Task: estimate the r2SCAN+rVV10 result for a gain peak (mostly the Si-H stretch of SiH bonded to three Si) in the infrared difference spectrum (after less before, reacting groups only, field normal to the surface, 20 cm-1 line width) of the step Si2H6(g) → Si2H5* + H* (at neighbouring atoms of two dimers in one row (bare Si and bare Ge)) on pristine Si(001)(2×1) (supercell cross-section 2.4 nm²) (remark: not checked against measurements; this method's intensities are noisy on Si and Ge, and weak ones by twofold or more; the product may have lower forms).
Answer: infrared intensity per cell of a single line as high as the gain peak 12 km/mol

Q: What does r2SCAN+rVV10 give for a gain peak (mostly the symmetric C-H stretch of CH3 bonded to N) in the infrared difference spectrum (after less before, reacting groups only, field normal to the surface, 20 cm-1 line width) of the step O-H* + O-Hf(C5H5)(NMe2)2* → (O)2Hf(C5H5)(NMe2)* + HNMe2 (earlier: HfCp(NMe2)3 binds at O-H and loses NMe2 as HNMe2) on a-SiO2 surface at a coverage of 4.1 OH/nm² (supercell cross-section 1.5 nm²) (remark: not checked against measurements; one small patch, and a learned potential made the glass; the product may have lower forms)?
A: The infrared intensity per cell of a single line as high as the gain peak is 35 km/mol.